DFT results

isolated slab of 4 cation layers cleaved from bulk brookite TiO2 parallel to (111), Miller indices referred to a 9.2 × 5.4 × 5.1 Å cell, clean surface; r²SCAN+rVV10 (remark: not checked against measurements; these methods wrongly put other TiO2 phases below rutile); energy relative to the bulk rutile (P42/mnm) phase: 335.0 meV per cation; energy of the crystal that it was cut from relative to the bulk rutile (P42/mnm) phase: -15.8 meV per cation
amorphous SiO2 with a monoclinic HfO2(001) overlayer, O atom (bonded to 1 H at 0.96 Å and 1 Si at 1.64 Å with an angle of 112°; bonded to the added H; 2.0 Å into the amorphous SiO2 from the interface) at interstitial H (charge +1; 2.2 Å into the amorphous SiO2 from the interface) in a stack; HSE06 ΔSCF (remark: atoms' shifts narrowly missed their lab check; one small model of the interface; includes a wider rearrangement of the stack); core-level O 1s binding-energy shift (relative to the same atom without the defect): 0.73 eV
reaction Al(acac)Cl2* → Al(acac)Cl* + Cl* on Al-terminated θ-CuAl2(001), acac: acetylacetonate; harmonic transition-state theory on optB88-vdW//rev-vdW-DF2 (remark: the same calculation in rev-vdW-DF2 missed its lab check on barriers); log10 of the reaction probability per collision from the gas (300 °C): 0.0
Si, Mg substitutional (MgSi), [defect] = 1×10²⁰ cm⁻³, q = -2, ignoring scattering from mobile carriers; PBEsol (partly with r²SCAN force constants) + T-matrix and Boltzmann transport (remark: the same calculation in r2SCAN missed its lab check on dopants that give free carriers); mean phonon-defect scattering rate (1 THz): 0.32 ns⁻¹; mean phonon-defect scattering rate (1.5 THz): 1.9 ns⁻¹; mean phonon-defect scattering rate (2 THz): 10 ns⁻¹; mean phonon-defect scattering rate (3 THz): 210 ns⁻¹; mean phonon-defect scattering rate (4 THz): 150 ns⁻¹; mean phonon-defect scattering rate (6 THz): 100 ns⁻¹
N on O's site in amorphous InGaZnO4 of low density (5.24 g/cm³), charge -1, as a nitride ion, with N bonded to Ga at 1.88 Å, Zn at 1.98 Å, In at 2.09 Å, In at 2.14 Å; r2SCAN (remark: a learned potential made the glass); highest harmonic wavenumber of the defect's atoms, with the host held: 680 cm-1; Bader charge of that N: -1.52 e
non-polar orthorhombic (Pbcn) HfO2 with Y on 6.25% of the cation sites, compensating vacancies on 1.56% of the O sites and uncompensated vacancies on 1.56% of the O sites, zero external stress, random alloy modelled by one Hf30Y2O62 SQS; r²SCAN+rVV10 (remark: not checked against measurements; an electronic state is unsure); energy relative to the polar Pca21 phase: 89.1 meV per formula unit
amorphous Si3N4 with 4.3 NH2 and 4.3 NH per nm², reaction N-H* + HfCl4 → N-HfCl3* + HCl at a full inhibitor layer of methanesulfonic acid (bound by MeSO3H + NH2* → CH3SO3* + NH3; 3.4 per nm²), 1.16 nm² cell, gas at 10 Pa; transition-state theory on rev-vdW-DF2//r²SCAN+rVV10 (remark: not checked against measurements; its edge-sharing tetrahedra may be unusually reactive; one patch of a glass that a learned potential made; the slab has a lower form; with estimated vibrations); log10 of the rate constant of the reaction from the adsorbed state in s⁻¹ (250 °C): -9.3
Zn and Sn co-doped wurtzite AlN (12.5% and 12.5% of cation sites, respectively), zero external stress, random alloy modelled by one Al36Zn6Sn6N48 SQS; PBEsol; longitudinal sound speed along c at open circuit: 8.98 km/s
an isolated pair of neutral In and W atoms, lowest electronic state found, classical scattering by the repulsive part of the potential, by centre-of-mass energy; scalar-relativistic LDA (remark: not checked against measurements); momentum-transfer cross section (at 100 eV): 5.43 Å²; momentum-transfer cross section (at 300 eV): 3.51 Å²; momentum-transfer cross section (at 1000 eV): 2.03 Å²; momentum-transfer cross section (at 3000 eV): 1.15 Å²
vacancy of P beside a vacancy of P across the layer in free-standing monolayer phosphorene; rev-vdW-DF2 (remark: depends on the cell's size; not checked against measurements); binding energy (positive if they attract) (between neutral defects): 1.02 eV
amorphous Al2O3 with 7.2 OH per nm², reaction MoCl5 → MoCl4* + Cl* at a full inhibitor layer of butylsilane (bound by SiH3(nBu) + H* → SiC4H11* + H2; 2.7 per nm²), less one molecule per cell,, 1.11 nm² cell; r²SCAN+rVV10 (remark: not checked against measurements; in the adsorbed product the ligand only bridges to the surface; one patch of a glass that a learned potential made; the slab has a lower form); reaction energy (from the separated reactants to the adsorbed products): -1.12 eV
Ti5/Mo(110), most stable configuration found, no reaction with the surface; PBEsol (remark: the same calculation in r2SCAN+rVV10 missed its lab check); binding energy per atom against isolated adatoms (positive if bound): 0.42 eV; energy to detach one atom as an isolated adatom: 0.40 eV; energy per atom relative to the bulk metal: -0.24 eV; binding energy per atom against free atoms (positive if bound): 6.07 eV; energy to split into adsorbed clusters of 3 and 2 atoms: 0.75 eV
InSb (space group F-43m), γ-line for a rigid shift of 1/2[1-10] on the (111) plane, shuffle set, 3% tensile strain normal to the slip plane, including work against the constant normal stress; HSE06 on r²SCAN geometries (remark: not checked against measurements; the cell has little or no gap); unstable stacking fault energy (also relaxed sideways): 753 mJ/m²
gas-to-solid reaction forming one NbSi2(s) from NbCl5(g) and 13/2 SiH3Cl(g), with 5/4 SiCl4(g), 13/4 SiH2Cl2(g) and 13/2 H2(g) as by-products; ωB97M-V with measured sublimation enthalpies and rev-vdW-DF2's formation energy of the solid (remark: this method missed its lab check); reaction enthalpy at 298 K: -4.06 eV
monoclinic HfO2 (space group P21/c), substitutional Te impurity at the O site (TeO), O site surrounded by 3 Hf atoms averaging 2.08 Å away, m_tot(q = +1) = 1 μB, m_tot(q = 0) = 0 μB; r2SCAN (remark: it has rearranged away from the named sites; one charge is never the lowest (negative U)); mass-weighted displacement ΔQ between the charge states (+1/0): 3.48 amu^½ Å; largest displacement of an atom between the charge states (+1/0): 0.19 Å
4H-SiC (P63mc) with Ge on 2.08% of the C sites (1.0×10²¹ cm⁻³), periodic array of neutral dopants, site beside 4 Si (quasi-cubic), at the undoped r2SCAN lattice, site symmetry 3m, no spin-orbit coupling; r2SCAN (remark: the same calculation in HSE06 missed its lab check; another form is close in energy, and other methods may prefer it; other states lie between the host-like edges); calculated change in the band gap on doping (between the host-like band edges): -0.315 eV
sulfur at the Σ5 (310)[001] symmetric tilt grain boundary in fcc rhodium, area per solute atom of 0.91 nm²; r2SCAN (remark: only its sign was checked against measurements); Rice-Wang change in the work of separation per solute atom (negative if embrittling) (solute left where the cleavage finds it): -1.96 eV; change in the work of separation per area (solute left where the cleavage finds it): -0.34 J/m²
Ca and Si co-doped wurtzite AlN (8.33% and 8.33% of cation sites, respectively), (0001) film, biaxial strain ε = +1%, one Al40Ca4Si4N48 quasirandom cell, lowest-lying unconstrained +P to −P path found, 48 f.u.; r²SCAN+rVV10 (remark: not checked against measurements); switching barrier: 77.4 meV per formula unit
Co(0001) (clean surface), tricarbonyl(trimethylenemethane)ruthenium adsorbed on a full inhibitor layer of aniline (bound by aniline → C6H6N* + ½ H2; 2.0 per nm²), less one molecule per cell,, in-plane cell area 1.47 nm²; optB88-vdW//r²SCAN+rVV10 (remark: not checked against measurements); molecular adsorption energy (negative if bound): -0.54 eV
one Ir atom on free-standing monolayer 1H-WS2 with one S vacancy in the upper face, at the transition state for passing through; r²SCAN+rVV10; deformation energy of the sheet: 8.04 eV
P_Se in a penta-PdSe2 single layer without substrate; HSE06 (remark: a hybrid suits the metal reservoir poorly; not checked against measurements); formation energy when neutral (from black P and solid Se): 0.69 eV
dissociative electron ionisation of an isolated AlHCl molecule into AlCl⁺, atomic hydrogen and 2 outgoing electrons; r²SCAN-D4//ωB97X-D3(BJ) (remark: not checked against measurements); thermochemical threshold energy at 0 K: 10.72 eV
single gas-phase pair of neutral Na and Rh atoms, lowest-energy state found, with respect to the isolated atoms; scalar-relativistic CCSD(T) (remark: not checked against measurements; less sure, as one determinant describes the pair poorly); interaction energy (0.6 Å apart): 536.9 eV
one Ti atom on suspended graphene with a V2 defect whose 4 dangling-bond atoms are exchanged alternately for N and O; RPBE on r²SCAN+rVV10 geometries (remark: the same calculation in r2SCAN+rVV10 missed its lab check); binding energy (at its deepest site, against the free atom, positive if bound): 4.20 eV; energy relative to the free atom (at the transition state for passing through): -3.67 eV; energy relative to an adatom on the pristine sheet (at its deepest site): -3.07 eV; energy relative to an adatom on the pristine sheet (at the transition state for passing through): -2.54 eV